DFT results

Compound, Symmetry, Case, Method, Result, lab value
rocksaline MoMgN₂, -, temperature: 300, "Boltzmann equation in PET-MAD, on a structure that the potential relaxed and DFT didn't", "direction-averaged lattice thermal conductivity at 300 K from the phonon BTE with a machine-learning interatomic potential 45.28 W/(m·K); maximum directional lattice thermal conductivity κ_lat at T = 300 K (BTE with MLIP force constants) 54.97 W/(m·K); lattice contribution to the thermal conductivity at 300 K, minimized over direction (Boltzmann equation, ML interatomic potential) 25.9 W/(m·K); ratio of maximum to minimum directional lattice thermal conductivity at 300 K from the Boltzmann transport equation with a machine learning interatomic potential 2.12; Tr(κL)/3 of the isotope-pure crystal at 300 K from the phonon Boltzmann equation with an ML interatomic potential 55.84 W/(m·K); mode-averaged relative phonon linewidth ⟨Γ/ω⟩ (MLFF + BTE, 300 K) 0.4 %", -
PdPS, P2/c, temperature: 300, "Boltzmann equation in PET-MAD, on a structure that the potential relaxed and DFT didn't", "direction-averaged lattice thermal conductivity at 300 K from the phonon BTE with a machine-learning interatomic potential 19.07 W/(m·K); maximum directional lattice thermal conductivity κ_lat at T = 300 K (BTE with MLIP force constants) 30.08 W/(m·K); lattice contribution to the thermal conductivity at 300 K, minimized over direction (Boltzmann equation, ML interatomic potential) 1.46 W/(m·K); ratio of maximum to minimum directional lattice thermal conductivity at 300 K from the Boltzmann transport equation with a machine learning interatomic potential 20.55; Tr(κL)/3 of the isotope-pure crystal at 300 K from the phonon Boltzmann equation with an ML interatomic potential 19.75 W/(m·K); mode-averaged relative phonon linewidth ⟨Γ/ω⟩ (MLFF + BTE, 300 K) 0.6 %", -
Li₂TeO₄, C2/m, temperature: 300, "Boltzmann equation in PET-OMAD, on a structure that the potential relaxed and DFT didn't", "direction-averaged lattice thermal conductivity at 300 K from the phonon BTE with a machine-learning interatomic potential 24.06 W/(m·K); maximum directional lattice thermal conductivity κ_lat at T = 300 K (BTE with MLIP force constants) 45.72 W/(m·K); lattice contribution to the thermal conductivity at 300 K, minimized over direction (Boltzmann equation, ML interatomic potential) 8.91 W/(m·K); ratio of maximum to minimum directional lattice thermal conductivity at 300 K from the Boltzmann transport equation with a machine learning interatomic potential 5.13; Tr(κL)/3 of the isotope-pure crystal at 300 K from the phonon Boltzmann equation with an ML interatomic potential 24.62 W/(m·K); mode-averaged relative phonon linewidth ⟨Γ/ω⟩ (MLFF + BTE, 300 K) 1.5 %", -
AuScO2, R-3m, temperature: 300, "Boltzmann equation in PET-MAD, on a structure that the potential relaxed and DFT didn't", "direction-averaged lattice thermal conductivity at 300 K from the phonon BTE with a machine-learning interatomic potential 18.45 W/(m·K); maximum directional lattice thermal conductivity κ_lat at T = 300 K (BTE with MLIP force constants) 25.61 W/(m·K); lattice contribution to the thermal conductivity at 300 K, minimized over direction (Boltzmann equation, ML interatomic potential) 14.86 W/(m·K); ratio of maximum to minimum directional lattice thermal conductivity at 300 K from the Boltzmann transport equation with a machine learning interatomic potential 1.72; Tr(κL)/3 of the isotope-pure crystal at 300 K from the phonon Boltzmann equation with an ML interatomic potential 18.45 W/(m·K); mode-averaged relative phonon linewidth ⟨Γ/ω⟩ (MLFF + BTE, 300 K) 1.5 %", -
AgTaO3, R-3c, temperature: 300, "Boltzmann equation in PET-MAD, on a structure that the potential relaxed and DFT didn't", "direction-averaged lattice thermal conductivity at 300 K from the phonon BTE with a machine-learning interatomic potential 6.07 W/(m·K); maximum directional lattice thermal conductivity κ_lat at T = 300 K (BTE with MLIP force constants) 6.40 W/(m·K); lattice contribution to the thermal conductivity at 300 K, minimized over direction (Boltzmann equation, ML interatomic potential) 5.90 W/(m·K); ratio of maximum to minimum directional lattice thermal conductivity at 300 K from the Boltzmann transport equation with a machine learning interatomic potential 1.08; Tr(κL)/3 of the isotope-pure crystal at 300 K from the phonon Boltzmann equation with an ML interatomic potential 6.08 W/(m·K); mode-averaged relative phonon linewidth ⟨Γ/ω⟩ (MLFF + BTE, 300 K) 3.6 %", -
Th₃La₂O₉, P3̄m1, temperature: 300, "Boltzmann equation in PET-MAD, on a structure that the potential relaxed and DFT didn't", "direction-averaged lattice thermal conductivity at 300 K from the phonon BTE with a machine-learning interatomic potential 4.06 W/(m·K); maximum directional lattice thermal conductivity κ_lat at T = 300 K (BTE with MLIP force constants) 4.58 W/(m·K); lattice contribution to the thermal conductivity at 300 K, minimized over direction (Boltzmann equation, ML interatomic potential) 3.03 W/(m·K); ratio of maximum to minimum directional lattice thermal conductivity at 300 K from the Boltzmann transport equation with a machine learning interatomic potential 1.51; Tr(κL)/3 of the isotope-pure crystal at 300 K from the phonon Boltzmann equation with an ML interatomic potential 4.06 W/(m·K); mode-averaged relative phonon linewidth ⟨Γ/ω⟩ (MLFF + BTE, 300 K) 3.3 %", -
CuGaGeS4, I-4, temperature: 300, "Boltzmann equation in PET-MAD, on a structure that the potential relaxed and DFT didn't", "direction-averaged lattice thermal conductivity at 300 K from the phonon BTE with a machine-learning interatomic potential 8.79 W/(m·K); maximum directional lattice thermal conductivity κ_lat at T = 300 K (BTE with MLIP force constants) 9.78 W/(m·K); lattice contribution to the thermal conductivity at 300 K, minimized over direction (Boltzmann equation, ML interatomic potential) 6.82 W/(m·K); ratio of maximum to minimum directional lattice thermal conductivity at 300 K from the Boltzmann transport equation with a machine learning interatomic potential 1.43; Tr(κL)/3 of the isotope-pure crystal at 300 K from the phonon Boltzmann equation with an ML interatomic potential 8.93 W/(m·K); mode-averaged relative phonon linewidth ⟨Γ/ω⟩ (MLFF + BTE, 300 K) 1.6 %", -
HfPtO₄, Cmmm, "temperature: 300, grain: 20", "Boltzmann equation in PET-MAD, on a structure that the potential relaxed and DFT didn't", "direction-averaged lattice thermal conductivity at 300 K from the phonon BTE with a machine-learning interatomic potential 42.28 W/(m·K); maximum directional lattice thermal conductivity κ_lat at T = 300 K (BTE with MLIP force constants) 62.24 W/(m·K); lattice contribution to the thermal conductivity at 300 K, minimized over direction (Boltzmann equation, ML interatomic potential) 27.92 W/(m·K); ratio of maximum to minimum directional lattice thermal conductivity at 300 K from the Boltzmann transport equation with a machine learning interatomic potential 2.23; Tr(κL)/3 of the isotope-pure crystal at 300 K from the phonon Boltzmann equation with an ML interatomic potential 42.68 W/(m·K); mode-averaged relative phonon linewidth ⟨Γ/ω⟩ (MLFF + BTE, 300 K) 0.8 %", -
BaPtO2, Cmcm, temperature: 300, "Boltzmann equation in PET-OMAD, on a structure that the potential relaxed and DFT didn't", "direction-averaged lattice thermal conductivity at 300 K from the phonon BTE with a machine-learning interatomic potential 4.64 W/(m·K); maximum directional lattice thermal conductivity κ_lat at T = 300 K (BTE with MLIP force constants) 8.27 W/(m·K); lattice contribution to the thermal conductivity at 300 K, minimized over direction (Boltzmann equation, ML interatomic potential) 2.09 W/(m·K); ratio of maximum to minimum directional lattice thermal conductivity at 300 K from the Boltzmann transport equation with a machine learning interatomic potential 3.95; Tr(κL)/3 of the isotope-pure crystal at 300 K from the phonon Boltzmann equation with an ML interatomic potential 4.67 W/(m·K); mode-averaged relative phonon linewidth ⟨Γ/ω⟩ (MLFF + BTE, 300 K) 3.0 %", -
TiCs₂O₂Te, Cmc2₁, temperature: 300, "Boltzmann equation in PET-MAD, on a structure that the potential relaxed and DFT didn't", "direction-averaged lattice thermal conductivity at 300 K from the phonon BTE with a machine-learning interatomic potential 0.40 W/(m·K); maximum directional lattice thermal conductivity κ_lat at T = 300 K (BTE with MLIP force constants) 0.46 W/(m·K); lattice contribution to the thermal conductivity at 300 K, minimized over direction (Boltzmann equation, ML interatomic potential) 0.36 W/(m·K); ratio of maximum to minimum directional lattice thermal conductivity at 300 K from the Boltzmann transport equation with a machine learning interatomic potential 1.29; Tr(κL)/3 of the isotope-pure crystal at 300 K from the phonon Boltzmann equation with an ML interatomic potential 0.41 W/(m·K); mode-averaged relative phonon linewidth ⟨Γ/ω⟩ (MLFF + BTE, 300 K) 7.0 %", -
Zn₇BaS₈, I4̄m2, temperature: 300, "Boltzmann equation in PET-MAD, on a structure that the potential relaxed and DFT didn't", "direction-averaged lattice thermal conductivity at 300 K from the phonon BTE with a machine-learning interatomic potential 6.42 W/(m·K); Tr(κL)/3 of the isotope-pure crystal at 300 K from the phonon Boltzmann equation with an ML interatomic potential 6.67 W/(m·K); mode-averaged relative phonon linewidth ⟨Γ/ω⟩ (MLFF + BTE, 300 K) 1.9 %; κC/(κP + κC) at 300 K (phonon BTE, ML potential) 4 %; fractional four-phonon scattering rate Γ4/Γ_tot of heat-carrying phonons at 300 K from the Boltzmann transport equation (BTE) using an ML interatomic potential 9 %; mean free path above which phonons carry half of the heat at 300 K (Boltzmann transport, machine-learned potential) 56.5 nm", -
SnGaRbO₄, P2₁/m, temperature: 300, "Boltzmann equation in PET-MAD, on a structure that the potential relaxed and DFT didn't", "direction-averaged lattice thermal conductivity at 300 K from the phonon BTE with a machine-learning interatomic potential 3.52 W/(m·K); maximum directional lattice thermal conductivity κ_lat at T = 300 K (BTE with MLIP force constants) 4.89 W/(m·K); lattice contribution to the thermal conductivity at 300 K, minimized over direction (Boltzmann equation, ML interatomic potential) 1.40 W/(m·K); ratio of maximum to minimum directional lattice thermal conductivity at 300 K from the Boltzmann transport equation with a machine learning interatomic potential 3.50; Tr(κL)/3 of the isotope-pure crystal at 300 K from the phonon Boltzmann equation with an ML interatomic potential 3.56 W/(m·K); mode-averaged relative phonon linewidth ⟨Γ/ω⟩ (MLFF + BTE, 300 K) 3.2 %", -
ZrO₂, Pbcn, temperature: 300, Boltzmann equation in PET-MAD (on a structure that the potential relaxed and DFT didn't), "direction-averaged lattice thermal conductivity at 300 K from the phonon BTE with a machine-learning interatomic potential 7.30 W/(m·K); maximum directional lattice thermal conductivity κ_lat at T = 300 K (BTE with MLIP force constants) 8.70 W/(m·K); lattice contribution to the thermal conductivity at 300 K, minimized over direction (Boltzmann equation, ML interatomic potential) 5.50 W/(m·K); ratio of maximum to minimum directional lattice thermal conductivity at 300 K from the Boltzmann transport equation with a machine learning interatomic potential 1.59; Tr(κL)/3 of the isotope-pure crystal at 300 K from the phonon Boltzmann equation with an ML interatomic potential 7.40 W/(m·K); mode-averaged relative phonon linewidth ⟨Γ/ω⟩ (MLFF + BTE, 300 K) 2.0 %", "ZrO2 (cubic, Fm-3m): thermal conductivity = 2.09 W/(m K) (ceramic, approximate)"
Cu₂ThP₂, Pnma, temperature: 300, "Boltzmann equation in PET-MAD, on a structure that the potential relaxed and DFT didn't", "direction-averaged lattice thermal conductivity at 300 K from the phonon BTE with a machine-learning interatomic potential 2.91 W/(m·K); maximum directional lattice thermal conductivity κ_lat at T = 300 K (BTE with MLIP force constants) 4.51 W/(m·K); lattice contribution to the thermal conductivity at 300 K, minimized over direction (Boltzmann equation, ML interatomic potential) 2.08 W/(m·K); ratio of maximum to minimum directional lattice thermal conductivity at 300 K from the Boltzmann transport equation with a machine learning interatomic potential 2.17; Tr(κL)/3 of the isotope-pure crystal at 300 K from the phonon Boltzmann equation with an ML interatomic potential 2.91 W/(m·K); mode-averaged relative phonon linewidth ⟨Γ/ω⟩ (MLFF + BTE, 300 K) 2.4 %", -
Ce₂SbON, Cccm, temperature: 300, "Boltzmann equation in PET-OMat, on a structure that the potential relaxed and DFT didn't", "direction-averaged lattice thermal conductivity at 300 K from the phonon BTE with a machine-learning interatomic potential 4.95 W/(m·K); maximum directional lattice thermal conductivity κ_lat at T = 300 K (BTE with MLIP force constants) 7.28 W/(m·K); lattice contribution to the thermal conductivity at 300 K, minimized over direction (Boltzmann equation, ML interatomic potential) 1.59 W/(m·K); ratio of maximum to minimum directional lattice thermal conductivity at 300 K from the Boltzmann transport equation with a machine learning interatomic potential 4.57; Tr(κL)/3 of the isotope-pure crystal at 300 K from the phonon Boltzmann equation with an ML interatomic potential 4.97 W/(m·K); mode-averaged relative phonon linewidth ⟨Γ/ω⟩ (MLFF + BTE, 300 K) 1.8 %", -
PdTeO₃, Pnma, temperature: 300, "Boltzmann equation in PET-MAD, on a structure that the potential relaxed and DFT didn't", "direction-averaged lattice thermal conductivity at 300 K from the phonon BTE with a machine-learning interatomic potential 4.16 W/(m·K); maximum directional lattice thermal conductivity κ_lat at T = 300 K (BTE with MLIP force constants) 4.84 W/(m·K); lattice contribution to the thermal conductivity at 300 K, minimized over direction (Boltzmann equation, ML interatomic potential) 2.89 W/(m·K); ratio of maximum to minimum directional lattice thermal conductivity at 300 K from the Boltzmann transport equation with a machine learning interatomic potential 1.67; Tr(κL)/3 of the isotope-pure crystal at 300 K from the phonon Boltzmann equation with an ML interatomic potential 4.20 W/(m·K); mode-averaged relative phonon linewidth ⟨Γ/ω⟩ (MLFF + BTE, 300 K) 2.3 %", -